DFT results

r²SCAN+U predicts that a (001) slab of nickel niobate (NiNb$_2$O$_6$) [P4$_2$/mnm, No. 136] (terminated by half a plane of NiO$_2$ over NbO$_2$) has a moment within spheres of topmost atoms (Ni) of 1.62 μB.

r²SCAN predicts that KYbS$_2$(10$\bar{1}$1) surface [R$\bar{3}$m, No. 166] (terminated by half a plane of K over S) has a moment within spheres of topmost atoms (Yb) of 0.73 μB.

r²SCAN predicts that Rb$_2$NbF$_6$(10$\bar{1}$0) surface [P$\bar{3}$m1, No. 164] (terminated by RbF over 2 F) has a moment within spheres of topmost atoms (Nb) of 0.46 μB.

r²SCAN+U predicts that a (10$\bar{4}$) slab of vanadium(IV) carbonate (V(CO$_3$)$_2$) [P2$_1$/c, No. 14] (terminated by O over O and O) has a moment within spheres of topmost atoms (V) of 0.01 μB.

r²SCAN gives Sr$_4$Cu$_2$Fe$_3$O$_8$Se$_2$(001) surface [I4/mmm, No. 139] (terminated by half a plane of Cu over Se) a moment within spheres of topmost atoms (Fe) of 3.54 μB.

r²SCAN gives the (111) surface of D03 Fe3Co [Fm-3m] (ending in half a plane of Fe over Fe and Co) a moment within spheres of topmost atoms (Fe) of 3.01 μB and a moment within spheres of topmost atoms (Co) of 1.94 μB.

r²SCAN+U gives NaDyNiWO$_6$(001) surface [P2$_1$, No. 4] (terminated by half a plane of Na$_2$O$_2$ over 2 O) (remark: 4f moments left out) a moment within spheres of topmost atoms (Ni) of 1.64 μB.

r²SCAN+U predicts that a (110) slab of manganese orthogermanate (Mn$_2$GeO$_4$) [Pnma, No. 62] (terminated by 2 O over GeO) has a moment within spheres of topmost atoms (Mn) of 3.08 μB.

r²SCAN+rVV10 gives CrH$_{16}$C$_8$O$_2$Br$_2$(011) surface [P$\bar{1}$, No. 2] (terminated by H over 2 H, C, HC (out of H$_2$C), HC, half a plane of H, C, H, O, H (out of H$_2$C) and Br) a moment within spheres of topmost atoms (Cr) of 3.12 μB.

r²SCAN+rVV10 predicts that C$_{16}$H$_{20}$CoN$_{14}$S$_2$(010) surface [P$\bar{1}$, No. 2] (terminated by H (out of 3 H) over 2 H (out of H$_2$N$_2$), C (out of CH), C, H (out of CH), 2 N (out of H$_2$N$_2$), 2 H (out of 3 H) and CHN) has a moment within spheres of topmost atoms (Co) of 2.55 μB.

r²SCAN+U predicts that Ba$_4$Mn$_3$O$_{10}$(001) surface [Cmce, No. 64] (terminated by half a plane of O over BaMnO$_2$, Ba, 2 O, Mn, 2 O, Ba, BaMnO$_2$, 2 O and Mn) has a moment within spheres of topmost atoms (Mn) of 2.36 μB.

r²SCAN+rVV10 gives Cr$_2$TiTe$_6$(40$\bar{1}$) surface [C2/m, No. 12] (terminated by Te over Te, Cr, Te and Ti) a moment within spheres of topmost atoms (Cr) of 2.88 μB.

r²SCAN gives CaCu$_2$F$_9$(01$\bar{1}$2) surface [P321, No. 150] (terminated by CuF$_2$ over F) (remark: The electron affinity lies outside the usual range, so it may be wrong) a moment within spheres of topmost atoms (Cu) of 0.00 μB.

r²SCAN gives orthorhombic perovskite SRO(001) surface (terminated by 2 O over O) a moment within spheres of topmost atoms (Ru) of 1.04 μB.

r²SCAN gives LiUN$_2$(103) surface [I4$_1$/amd, No. 141] (terminated by U over N) a moment within spheres of topmost atoms (U) of 1.43 μB.

r²SCAN predicts that the (100) surface of CeNiAl4 [Cmcm] (ending in CeNiAl4 over CeNiAl4) has a moment within spheres of topmost atoms (Ce) of 1.04 μB.